First-principles data

- Sm2Pd2Cd in P4/mbm: r2SCAN volume increase per H atom 2.9 Å^3